Within r2SCAN, interstitial H next to interstitial H in Si2N2O [Cmc21] (charge 0) (remark: such values missed their lab check) is found to have a N 1s binding-energy shift from the defect-free crystal in the initial-state approximation (average of 2 atoms 3.0 Å from the defect center) of 0.04 eV, a Si 2p EB(defective) − EB(pristine) in the initial-state picture for an atom 3.1 Å from the defect centre of 0.00 eV, a Si 2p binding-energy shift from the defect-free crystal in the initial-state approximation (average of 2 atoms 3.2 Å from the defect center) of 0.00 eV, a N 1s binding-energy shift from the defect-free crystal in the initial-state approximation (average of 2 atoms 4.6 Å from the defect center) of -0.10 eV and a N 1s EB(defective) − EB(pristine) in the initial-state picture for an atom 4.7 Å from the defect centre of -0.04 eV.
Within r2SCAN on HSE06 geometries, Ga on Si's site next to interstitial H in alpha-quartz SiO2 [P3221] (charge -1, spin 1/2, about C1 symmetry, nucleus: O with 1 Si at 1.58 Å and 1 Ga at 1.84 Å, 1.84 Å from the atom with the most spin) (remark: this charge is never the stable one; in a test radical the isotropic part was over 25% off the all-electron value) is found to have a ¹⁷O A_iso of -65.5 MHz and a ¹⁷O dipolar hyperfine coupling T (A∥ = a_iso + 2T) of -13.5 MHz.